First-principles data

Within ωB97X-D3(BJ), the gas-phase Cl/N(CH3)2 exchange between ZrCl4 and Al(N(CH3)2)3 yielding Zr(N(CH3)2)Cl3 and Al(N(CH3)2)2Cl is found to have a Zr-N distance (new bond, first product) of 1.97 angstrom, a first-product Mayer bond order for the newly created Zr–N bond of 1.11, a Hirshfeld atomic charge of zirconium in product 1 of 0.63 e, an interatomic distance R(Al-Cl) of the newly created bond in the second product of 2.10 angstrom, an Al–Cl Mayer bond order in the second product (new bond) of 1.13 and a Hirshfeld atomic charge of Al in the second reaction product of 0.57 e.